Q: What does HSE06+D3 give for copper(I) iodide (CuI) (space group P3m1)?
A: The formation energy is -0.26 eV per atom.
Experimentally, CuI (cubic, F-43m) has a formation enthalpy of -68 kJ/mol, or -0.352 eV/atom (298 K).

Task: estimate the DFT (r2SCAN) result for bcc tin (space group Im-3m).
Answer: density 7.35 g/cm³, energy above competing phases 246 meV/atom, cohesive energy 3.01 eV/atom and states at Fermi level 0.55 per eV per atom
Measurements on Sn (I41/amd) find a cohesive energy of 3.12 eV per atom (sublimation energy). Measurements on Sn (white, I41/amd) find a density of 7.304 g/cm³ (293.15 K).

Q: What does DFT (r2SCAN) give for Sr2InSbO6 (space group P21/c)?
A: The volume is 13.4 Å³ per atom.

Q: What does DFT (r2SCAN) give for NbMg2N3 (space group Cc)?
A: The electronic permittivity by r2SCAN is 7.52.

Q: What does G0W0@r2SCAN give for potassium hydrogen disilicate (KSi2O4(OH)) (space group P212121)?
A: The calculated excess of the least direct gap over the band gap by G0W0, before the exciton is 0.01 eV.

Task: estimate the r2SCAN+U result for Mn3K3RbF11 (space group Amm2).
Answer: formation energy -2.98 eV per atom

Task: estimate the r2SCAN+rVV10 result for lithium metavanadate (LiVO3) (space group C2/m).
Answer: shear modulus 18.6 GPa and Young's modulus 48.9 GPa

Task: estimate the r2SCAN+rVV10 result for Sr2KCl5 (space group I4/mcm).
Answer: formation energy -2.74 eV per atom

Task: estimate the a learned potential, which relaxed it where DFT didn't result for Li2TbCd4 (space group I4/mmm).
Answer: volume, as a learned potential alone relaxes it 20.65 Å³ per atom, formation energy, as a learned potential alone relaxes it -0.259 eV per atom and energy above rivals, as a learned potential alone relaxes it 18 meV per atom

Task: estimate the r2SCAN+U result for UCrBa2O6 (space group Fm-3m).
Answer: density 7.61 g/cm³

Task: estimate the r2SCAN+rVV10 result for chromium oxybromide (CrOBr) (space group Pmmn) (remark: the magnetic order is undecided).
Answer: largest atomic moment 2.44 μB, magnetisation 0.67 T and lead of parallel spins over the best other order 0.0 meV per magnetic atom

Q: What does DFT (r2SCAN) give for Pb4PdMg8 (space group Pm-3m)?
A: The formation energy is -0.20 eV per atom.